First-principles data

With DFT-r2SCAN, we obtain for Sc6MgZr3 (P21/m) a Sc 3d PDOS per atom integrated over occupied states of 1.8, a centre of gravity of the occupied Sc 3d states with respect to the Fermi energy of -0.87 eV, a Zr 4d PDOS per atom integrated over occupied states of 3.3 and a centre of gravity of the occupied Zr 4d states with respect to the Fermi energy of -1.07 eV.
Calculations on monoclinic V2TaN (C2/m) with DFT-r2SCAN yield an average Bader volume per Ta atom of 16.6 Å^3, an average Bader volume per V atom of 11.5 Å^3 and an average Bader volume per N atom of 9.7 Å^3.
With DFT-r2SCAN, we obtain for cubic RhNiSc2 (Fm-3m) a calculated energy gap of 0.00 eV.
Experiment gives Bi2Pt2Sr (P4/nmm) a band gap of 0 eV (CaBe2Ge2 type, a metal, no gap). Calculations on tetragonal Bi2Pt2Sr (P4/nmm) with r2SCAN+rVV10 yield a calculated energy gap of 0.00 eV.
With DFT-r2SCAN, we obtain for the 189Os Mössbauer spectrum of Sr2OsO5 (Pnma) a δ(Os) relative to the ¹⁸⁹Ir source of -1.07 mm/s.
With DFT-r2SCAN, we obtain for orthorhombic PtIrRuNb (Pmmm) an unscreened Drude plasma energy of 5.56 eV, a smallest eigenvalue of the unscreened plasma frequency tensor of 5.11 eV, a lowest plasmon energy of 13.23 eV, an absorptance averaged over the solar spectrum in the opaque limit of 37 %, a visible transmittance T_vis at a film thickness of 10 nm of 8 % and a hyperbolic window width of 0.00 eV.
Calculations on trigonal Zn2LiRb3F8 (P-3m1) with DFT-r2SCAN yield a Zn quadrupolar coupling constant CQ (absolute value) of 11.8 MHz and a Zn NQR frequency ν_NQR (highest line) of 3.54 MHz.
Calculations on rhombohedral BiCsSe2 (R-3m) with r2SCAN+rVV10 yield an in-plane (ab) hole effective mass of 0.80 mₑ and a c-axis hole mass mh,c of 2.1 mₑ.